RaCoAm2S5 (I4/mcm, no. 140) | DFT-r2SCAN | site moments (Co): -2.32 μB | site moments (Am): 5.93 μB
Zr6PdPt (I4/mmm, no. 139) | DFT-r2SCAN | interband ε2 (3 eV): 13 | interband ε2 (5 eV): 10
K2YSbTe4 (P2/m, no. 10) | r²SCAN+rVV10 shifted to the HSE06 gap | computed onset above band gap: 0.21 eV | onset of direct absorption at 10 per μm: 2.27 eV | direct absorption at 589 nm: 1.8 per μm | efficiency of an ideal solar cell 0.5 μm thick by direct absorption: 21.4 %
PtIrS4 (C2/m) | r²SCAN+rVV10 | wavelength (dip in reflectance): 700 nm | reflectance (dip in reflectance): 33 %